PET-MAD-S 1.6+D3(BJ) (machine-learned potential) run on monoclinic YIn2GaN4 in Cm finished: isotropic shear modulus μ (Hill approximation) = 47.86 GPa, E_Hill = 128.6 GPa, ν_VRH = 0.344, vL (polycrystal) = 5.720 km/s, transverse sound velocity vt of the polycrystalline aggregate = 2.790 km/s, Debye temperature (elastic) = 378.4 K
MACE-MPA-0+D3(BJ) (machine-learned potential) run on rhombohedral Ga5BN6 in R3 finished: isotropic shear modulus μ (Hill approximation) = 102.3 GPa, E_Hill = 257.2 GPa, single-crystal elastic constant C11 = 349.6 GPa, single-crystal elastic constant C12 = 131.7 GPa, single-crystal elastic constant C13 = 77.96 GPa, single-crystal elastic constant C33 = 321.7 GPa